First-principles data

When Pd on Ga's site in β-Ga2O3 (space group C2/m) (on the Ga site with 6 O neighbours at a mean 2.00 Å, net spin 0 μB at charge +1 and 1 μB at charge 0) is calculated with r2SCAN (remark: the host also self-traps holes; such values missed their lab check), the emission linewidth at 0 K for hole capture by the 0 charge state is 0.53 eV. When the (V_{Al} + V_{N}) complex in wurtzite aluminium nitride (space group P6_3mc) (spin-polarized, total moment 0 μB at charge state +2 and 1 μB at charge state +1) is calculated with HISS (remark: the spin is unsure; may be a broken-symmetry spin state; such values missed their lab check), the emission FWHM at 0 K for electron capture in charge state +2 is 0.59 eV and the emission linewidth at 0 K for hole capture by the +1 charge state is 0.55 eV. We ran DD-r²SCAN on the (S_{O} + H_{i}) complex in monoclinic hafnium dioxide (O site, CN = 3 (Hf), d_avg = 2.08 Å, M = 1 μB (q = +2), 0 μB (q = +1)) (remark: it has rearranged away from the named sites; one charge is never the lowest (negative U); such values missed their lab check) and found that its emission FWHM at 0 K for electron capture in charge state +2 is 0.63 eV. We ran HSE06 on the (Sc_{Si} + V_{C}) complex in 4H-carborundum (C_h–Si_k site pair, total magnetization 0 μ_B (q = -1) and 1 μ_B (q = -2)) (remark: the spin is unsure; a lower electronic state was found; such values missed their lab check) and found that its emission linewidth at 0 K for hole capture by the -2 charge state is 0.39 eV. When the (V_{O} + H_{i}) complex in ordered Hf0.5Zr0.5O2 (space group Pc) (O site, CN = 2 Hf + 2 Zr, ⟨d⟩ = 2.19 Å, M = 1 μB (q = 0) and 0 μB (q = -1), metastable geometry for q = 0) is calculated with r2SCAN (remark: one charge is never the lowest (negative U); one vibration describes it poorly; the host also self-traps holes; such values missed their lab check), the emission linewidth at 0 K for hole capture by the -1 charge state is 0.49 eV. We ran HISS on the (F_{N} + Ge_{Ga}) complex in wurtzite gallium(III) nitride (space group P6_3mc) (spin-polarized, total moment 1 μB at charge state +2 and 0 μB at charge state +1) (remark: one charge is never the lowest (negative U); the pair isn't bound at some charges; such values missed their lab check) and found that its emission FWHM at 0 K for electron capture in charge state +2 is 0.49 eV and its emission linewidth at 0 K for hole capture by the +1 charge state is 0.48 eV. When a Co_{Mg} center in rock-salt magnesia (spin-polarized, total moment 3 μB at charge state 0 and 2 μB at charge state -1) is calculated with r2SCAN (remark: such values missed their lab check), the emission linewidth at 0 K for hole capture by the -1 charge state is 0.71 eV. When the (Ge_{Si} + Zn_{Si}) complex in diamond cubic elemental silicon (spin-polarized, total moment 2 μB at charge state 0 and 1 μB at charge state -1) is calculated with r2SCAN (remark: the spin is unsure; depends on the cell's size; such values missed their lab check), the emission FWHM at 0 K for electron capture in charge state 0 is 0.07 eV.